formula  space group  case  method  remark  result
ordered Si₁.₅Ge₀.₅C  P2₁  -  PBE  -  density of states within about 0.4 eV of the Fermi level 0.173 states/eV per atom
Bi7Si  Pm-3m  -  RPBE  -  density of states within about 0.4 eV of the Fermi level 0.569 states/eV per atom
ordered Hf₀.₂Ti₀.₈N  I4/m  neutral missing nitrogen atom (v(N)) (next to 1 Hf and 5 Ti), cell size N_atoms = 30  PBE  -  density of states within about 0.4 eV of the Fermi level 0.452 states/eV per atom
NiIrTi₂Si₂  Pmn2₁  -  PBEsol  -  density of states within about 0.4 eV of the Fermi level 0.642 states/eV per atom
HfZrN2  P-6m2  -  PBEsol  -  density of states within about 0.4 eV of the Fermi level 0.268 states/eV per atom
NbTi₄N₅  Immm  oxygen-for-nitrogen substitution (O(N)) (site 3 of 3), 20% O doping  PBEsol  -  density of states within about 0.4 eV of the Fermi level 0.501 states/eV per atom
Al₃Cu₂Ni  P2/m  lithium-for-nickel substitution (Li(Ni)), substituted fraction x = 1/4  r2SCAN  -  density of states within about 0.4 eV of the Fermi level 0.197 states/eV per atom
NiLaBN  P4/nmm  neutral missing lanthanum atom (v(La)), cell size N_atoms = 32  r2SCAN  -  density of states within about 0.4 eV of the Fermi level 0.352 states/eV per atom
rock-salt titanium nitride  Fm3̄m  neutral missing titanium atom (v(Ti)), cell size N_atoms = 32  PBE  doubtful: the k-mesh, or the interpolation on it, may be too coarse  density of states within about 0.4 eV of the Fermi level 0.399 states/eV per atom
AlCuNb₂  Pmmm  neutral niobium on the copper site (Nb(Cu)), cell size N_atoms = 32  AM05  -  density of states within about 0.4 eV of the Fermi level 0.646 states/eV per atom
W₃TaS₆Te₂  P3m1  -  optB88-vdW  doubtful  density of states within about 0.4 eV of the Fermi level 0.265 states/eV per atom
AlGa₃N₃P  P3m1  -  PBEsol  -  density of states within about 0.4 eV of the Fermi level 0.068 states/eV per atom
Ta₃Hf₂C₅  C2/m  neutral missing hafnium atom (v(Hf)), cell size N_atoms = 30  PBEsol  -  density of states within about 0.4 eV of the Fermi level 0.237 states/eV per atom
RuHfSr₂O₆  I4/m  -  PBE  -  density of states within about 0.4 eV of the Fermi level 0.290 states/eV per atom; spin polarisation near the Fermi level -73.37 %; largest spin moment on one atom 1.401 μB
SnInCuAu  P3m1  -  r2SCAN+D3(BJ)-ATM+SOC  -  density of states within about 0.4 eV of the Fermi level 0.320 states/eV per atom
Pd₂CoTi₃Ge₃  Amm2  -  PBE  -  density of states within about 0.4 eV of the Fermi level 0.738 states/eV per atom
GST124 (GeSb₂Te₄)  R3̄m  neutral missing tellurium atom (v(Te)) (next to 3 Sb and 3 Te), cell size N_atoms = 28  PBE  -  density of states within about 0.4 eV of the Fermi level 0.525 states/eV per atom
Ta  Im-3m  Au substituting for Ta, 1 in 32  PBEsol  -  density of states within about 0.4 eV of the Fermi level 1.132 states/eV per atom
SnReS₂Te₂  Imm2  -  PBE  -  density of states within about 0.4 eV of the Fermi level 0.401 states/eV per atom
Ga₄PN₃  Cm  -  r2SCAN  -  density of states within about 0.4 eV of the Fermi level 0.062 states/eV per atom; energy of mixing from GaP and GaN in the R-3m structure 78.95 meV/atom
Al₂CoRh  P4/mmm  neutral missing cobalt atom (v(Co)), cell size N_atoms = 32  PBE  -  density of states within about 0.4 eV of the Fermi level 0.349 states/eV per atom; spin polarisation near the Fermi level 0.69 %; net spin moment of the cell 0.195 μB; largest spin moment on one atom 0.053 μB
SnZrSe₄  P2/m  indium-for-tin substitution (In(Sn)), (100) biaxial strain ε = -3% ({0001} in hexagonal indices), substitution fraction 1/4  optB88-vdW  doubtful  density of states within about 0.4 eV of the Fermi level 0.286 states/eV per atom
ordered Ge₀.₅SiSn₀.₅C  P3m1  neutral missing carbon atom (v(C)) (next to 1 Si), cell size N_atoms = 24  r2SCAN  -  density of states within about 0.4 eV of the Fermi level 0.214 states/eV per atom
TiHf₂N₂  P2/m  -  PBE  -  density of states within about 0.4 eV of the Fermi level 0.419 states/eV per atom